crystal  space group  method  result
ZrRhIrAl  F-43m  r2SCAN meta-GGA  volume 15.8 Å3/atom
C₁₀H₄₀Mn₂N₁₀S₆Sn₂  P-1  r2SCAN+rVV10  n(N 2p) per atom summed over filled states 4.0; barycentre of the filled part of the N 2p band referenced to the valence band edge E_v -6.42 eV; n(H 1s) per atom summed over filled states 0.6; barycentre of the filled part of the H 1s band referenced to the valence band edge E_v -7.08 eV; n(Mn 3d) per atom summed over filled states 5.2; barycentre of the filled part of the Mn 3d band referenced to the valence band edge E_v -2.04 eV
Cu₂PdAsSe₄  I-4  r2SCAN meta-GGA  average Cu Bader charge 0.45 e; average Pd Bader charge 0.11 e; average As Bader charge 0.53 e; average Se Bader charge -0.39 e
NaLi₂Sb  Fm-3m  r2SCAN shifted to the HSE06 gap  refractive index in the long-wavelength limit 2.85; high-frequency relative permittivity 8.15; 589 nm refractive index 3.32; photon energy hν at the 1 per micron onset of direct absorption 2.45 eV; computed optical absorption onset relative to E_g 1.23 eV; photon energy hν at the 10 per micron onset of direct absorption 2.95 eV
SrAu₁₀Ga₂  Fmmm  r2SCAN meta-GGA  Sr 4d PDOS at E_F (states/eV/Sr atom) 0.23; Au 5d PDOS at E_F (states/eV/Au atom) 0.074; Ga 4s PDOS at E_F (states/eV/Ga atom) 0.14; Ga 4p PDOS at E_F (states/eV/Ga atom) 0.29
Pd₂Bi₂Te  Cmc2₁  r2SCAN meta-GGA  reflectivity for light of wavelength 450 nm 60 %; reflectivity for light of wavelength 550 nm 63 %; reflectivity for light of wavelength 633 nm 65 %; reflectivity for light of wavelength 650 nm 65 %
TiCuZn₂  P4/mmm  r2SCAN meta-GGA  shear modulus G 62.1 GPa; Young's modulus (Y) 160 GPa; negative ratio of transverse to axial strain 0.28; mass density 7.23 g/cc; K 124 GPa; universal anisotropy factor A_U 1.6
Rh₂Sn₅  C2/c  r2SCAN meta-GGA  rhodium electric field gradient (V_zz) 4.66 ×10²¹ V/m²; Rh quadrupolar asymmetry parameter η_Q 0.12